Computed values

* KNH₂ [P2₁/m]: G0W0 from r2SCAN offset of the lowest direct bandgap above the fundamental bandgap in one-shot GW before excitonic corrections 0.00 eV
* TaCsCl₆ [C2/c]: G0W0 from r2SCAN offset of the lowest direct bandgap above the fundamental bandgap in one-shot GW before excitonic corrections 0.00 eV
* InAlCl4 [Pnma]: G0W0 from r2SCAN offset of the lowest direct bandgap above the fundamental bandgap in one-shot GW before excitonic corrections 0.07 eV